Calculated properties

Calculations on the (100) surface of Sc3CoC4 in Immm (3.4 Å film) with DFT-PBEsol yield a mean nearest-neighbour distance of 1.766 Å, a vertical distance between the film's topmost and bottommost nuclei of 3.481 Å and a shortest interatomic distance d_min of 1.391 Å.
Calculations on an ordered In0.5Al0.5N(11-20) slab in P3m1 (6.6 Å film) with DFT-PBEsol yield an electron affinity of 4.33 eV.